Calculated properties

Compound & System & Method & Remark & Result \\
\hline
surface reaction SiCl$_{2}$* → SiCl* + Cl* on the Si-terminated MnP-type RhSi(011) surface (axes b < a < c) & - & RPBE//rev-vdW-DF2 & - & forward activation barrier from the adsorbed reactant 0.22 eV; apparent activation energy relative to the gas-phase reactant -1.68 eV \\
dissociation step *CHCHCC → *C$_{2}$H$_{2}$ + *C2 on the (321) facet of Mo & - & r2SCAN+rVV10//rev-vdW-DF2 & the same calculation in rev-vdW-DF2 missed its lab check & forward activation barrier from the adsorbed reactant 0.75 eV \\
reaction Ni(cyclo[CCHCHCHCH])(Cp)* → Ni(Cp)* + cyclo[CCHCHCHCH]* on Si-terminated NiSi2(111) & - & r2SCAN+rVV10//rev-vdW-DF2 & the same calculation in rev-vdW-DF2 missed its lab check & forward activation barrier from the adsorbed reactant 0.24 eV \\
dissociation of CHNH$_{2}$* into CNH$_{2}$* and H* on Si-terminated hexagonal MoSi$_{2}$(10$\bar{1}$1) & - & rev-vdW-DF2 & this method missed its lab check & forward activation barrier from the adsorbed reactant 0.71 eV \\
dissociation of adsorbed PF$_{2}$ into adsorbed PF and F on Rh(211) & - & r2SCAN+rVV10//rev-vdW-DF2 & the same calculation in rev-vdW-DF2 missed its lab check; the slab's lower magnetic state isn't used & forward activation barrier from the adsorbed reactant 0.29 eV \\
the reaction CH3C(CH)NC(CH3)(O)NC(CH2)CH2* → CH3C(CH)NC(CH3)NC(CH2)CH2* + O* on Cu(111) & - & RPBE//rev-vdW-DF2 & - & forward activation barrier from the adsorbed reactant 0.34 eV \\
the reaction B2* → 2 B* on Si-terminated PtSi(011) (axes b < a < c) & - & RPBE//rev-vdW-DF2 & the saddle has no imaginary mode on a rigid slab; the barrier may be too low, as DFT didn't follow the whole path & forward activation barrier from the adsorbed reactant 1.24 eV \\
SiFCH₃* → SiCH₃* + F* on the Si-terminated NbSi₂(101̄2) surface & - & optB88-vdW//rev-vdW-DF2 & the same calculation in rev-vdW-DF2 missed its lab check; the surface itself rearranges & forward activation barrier from the adsorbed reactant 0.32 eV \\
reaction AlH(iPr-amd)* → AlH* + iPr-amd* on Al/Co-terminated CoAl(110) & iPr-amd: N,N'-diisopropylacetamidinate & r2SCAN+rVV10//rev-vdW-DF2 & the same calculation in rev-vdW-DF2 missed its lab check; a much lower path may exist; DFT didn't follow the whole path; the slab's lower magnetic state isn't used & forward activation barrier from the adsorbed reactant 2.54 eV \\
the reaction Ru(dmbd)(CO)2* → Ru(CO)2* + dmbd* on Ru(0001) & dmbd: 2,3-dimethylbutadiene & optB88-vdW//rev-vdW-DF2 & the same calculation in rev-vdW-DF2 missed its lab check; an earlier saddle may be higher; only an estimate, as no saddle converged & forward activation barrier from the adsorbed reactant 1.17 eV \\
the reaction SiF3N(CH3)2* → N(CH3)2* + SiF3* on Si-terminated IrSi(011) (axes b < a < c) & - & r2SCAN+rVV10//rev-vdW-DF2 & the same calculation in rev-vdW-DF2 missed its lab check & forward activation barrier from the adsorbed reactant 0.18 eV; apparent activation energy relative to the gas-phase reactant -1.09 eV \\
reaction W((CH3)3CN)(N(CH3)2)2* → W(N(CH3)2)2* + (CH3)3CN* on W(110) & - & r2SCAN+rVV10//rev-vdW-DF2 & the same calculation in rev-vdW-DF2 missed its lab check & forward activation barrier from the adsorbed reactant 1.09 eV \\